Computed values

We ran r2SCAN on ScAuGa2 (space group P4/mmm, No. 123) and found that its magnitude of e²qQ/h at the Au site is 48.4 MHz and its frequency of the uppermost Au NQR line is 24.2 MHz.
When FrAg2AuS2 (space group C2/m, No. 12) is calculated with r2SCAN+rVV10, the magnitude of e²qQ/h at the Au site is 664 MHz and the frequency of the uppermost Au NQR line is 332 MHz.
We ran r2SCAN on La2IrS5 (space group Pbam, No. 55) and found that its magnitude of e²qQ/h at the Ir site is 106 MHz and its frequency of the uppermost Ir NQR line is 54.2 MHz.
We ran r2SCAN on Sr3Ir4Sn4 (space group I-43m, No. 217) and found that its magnitude of e²qQ/h at the Ir site is 88.7 MHz and its frequency of the uppermost Ir NQR line is 44.3 MHz.
We ran r2SCAN on CaIrGa5 (space group P4/mmm, No. 123) and found that its magnitude of e²qQ/h at the Ir site is 57.2 MHz and its frequency of the uppermost Ir NQR line is 28.6 MHz.
We ran r2SCAN on KIr2F11 (space group I4/mcm, No. 140) and found that its magnitude of e²qQ/h at the Ir site is 32.9 MHz and its frequency of the uppermost Ir NQR line is 16.6 MHz.
When Cs2HgZn2Cl6 (space group P-1) is calculated with r2SCAN+rVV10, the magnitude of e²qQ/h at the Hg site is 49.2 MHz and the frequency of the uppermost Hg NQR line is 24.6 MHz.
We ran r2SCAN on SrAuIn5 (space group P4/mmm, No. 123) and found that its magnitude of e²qQ/h at the Au site is 22.5 MHz and its frequency of the uppermost Au NQR line is 11.3 MHz.